Compound, Case, Functional, Remark, Result
"aqueous cleavage of the Si-Si bond of Si(OH)-Si at a corner of a ten-atom cage cut from silicon and capped with H, as on a (111) face (a cluster model of silicon) by water (helped by NH3)", "3 more waters included explicitly, 1 mol dm⁻³ etchant, proceeds directly with no adduct", PBE0-D3(BJ)/SMD//B3LYP-D4, this method missed its lab check, "Gibbs free energy of the reactant complex relative to the separated reactants at 25 °C 7.2 kJ/mol; ΔG‡ relative to separated reactants at 25 °C (TS1: Si–O forming, Si–Si breaking, H transfer) 58.7 kJ/mol; Gibbs free energy of the intermediate (bond cleaved, new group on the central atom) relative to the separated reactants at 25 °C 43.2 kJ/mol; Gibbs free energy of the second transition state (H transfer) relative to the separated reactants at 25 °C 51.7 kJ/mol; Gibbs free energy change from the separated reactants to the product complex at 25 °C -39.3 kJ/mol"
interstitial O defect in the near-interface region of a SiO2/4H-SiC(11-20) stack, "depth 0.4 Å in amorphous SiO2 measured from interface 2, bonds to 1 C and 2 Si in the 0 charge state and to 2 Si in the -2 state", HISS, one site in one model; shallow levels aren't counted; its rebonding leaves an atom further out short of a bond; its depth differs with its charge, stable charge state at the VBM of 4H-SiC 0.00 e; thermodynamically stable charge state with the Fermi level at the 4H-SiC CBM -2 e
β-Si3N4(0001) with respective NH2 and NH surface densities of 6.0 and 6.0 nm⁻², "reaction N-H* + TiF4 → N-TiF3* + HF (first ligand exchange), cell area 1.50 nm²", r²SCAN+rVV10, -, ΔZPE (adsorbed reactants → transition state) -0.12 eV; zero-point energy of the transition state relative to that of the isolated reactants -0.05 eV; ΔZPE_ads (pre-reaction state) 0.08 eV; ZPE correction to the reaction energy from separated reactants to separated products -0.10 eV
"aqueous MoO2(OH)-OMoO2OH + OH⁻ reaction (Mo–O cleavage, MoO3 cluster model)", "2 extra explicit H2O, [etchant] = 1 M, hydrolysis pathway", ωB97M-V/C-PCM//B3LYP-D4, "this method missed its lab check; includes the metal's uptake of water; the metal may hold too few waters; forms with a further bridge, which can be much lower, were left out", Gibbs free energy of the reactant complex relative to the separated reactants at 25 °C -123.7 kJ/mol; free energy barrier to Mo–O bond breaking measured from the isolated reactants at 25 °C -109.0 kJ/mol; Gibbs free energy change from the separated reactants to the product complex at 25 °C -112.8 kJ/mol
the reaction SiHCl3* → SiCl3* + H* on Si-terminated CoSi2(111) precovered with 2.7 Me-amd per nm², "1.49 nm² cell, Me-amd: N,N'-dimethylacetamidinate", harmonic transition-state theory on r²SCAN+rVV10//rev-vdW-DF2, "the same calculation in rev-vdW-DF2 missed its lab check on clean surfaces' barriers; the layer has a lower arrangement that the search missed; the barrier may be too low, as DFT didn't follow the whole path; may be too fast, as any rise to the separated fragments isn't counted", "base-10 logarithm of the forward reaction rate constant in s⁻¹ at 200 °C 8.1; base-10 logarithm of the forward reaction rate constant in s⁻¹ at 300 °C 9.0; base-10 logarithm of the forward reaction rate constant in s⁻¹ at 400 °C 9.6; log10(reaction probability per collision from the gas) at 300 °C, site blocking by the layer ignored -3.6"
"Ir(111), with a quarter layer of O in fcc hollows (2×2)", "C atom (bonded to 3 H and C; C-C 1.52 Å; one of 2 alike) of intact adsorbed tBuNH2, coverage 0.98 per nm²", RPBE ΔSCF on r²SCAN+rVV10 geometries, "its lab check passed, but had no case like this", BE(C 1s) relative to the Fermi edge with single-line experimental calibration 284.41 eV
PtSSe (S-Pt-Se from the bottom) on PtSe2 bilayer midway between AbC AbC and AbC BcA stacking, "anion positions in capital letters, lowest plane first, strained to remove the lattice mismatch", optB86b-vdW, not checked against measurements; sensitive to the choice of valence shells, E − E(AbC AbC) 70.54 meV per unit cell; interlayer spacing d (between the facing atomic planes) 2.952 Å
"*MoO2Cl2 + *H → *MoO2Cl + *HCl on tetragonal MoSi2(112), Si-terminated, with 7.3 H/nm² preadsorbed", supercell area of 1.24 nm², harmonic transition-state theory on rev-vdW-DF2, "this method missed its lab check on clean surfaces' barriers; the surface itself rearranges; the layer rearranges into a higher form than its reference, and a lower one may exist; an adsorbed state may be short-lived; it may split as it lands; the barrier may be far too high, as the path may not begin at the reactant's lowest pose; may be too fast, as any rise to the separated fragments isn't counted", "log10 of the forward rate coefficient in s⁻¹ per surface site at 200 °C, for unit coverages of the reactants -16.8; log10 of the forward rate coefficient in s⁻¹ per surface site at 300 °C, for unit coverages of the reactants -11.4; log10 of the forward rate coefficient in s⁻¹ per surface site at 400 °C, for unit coverages of the reactants -7.7"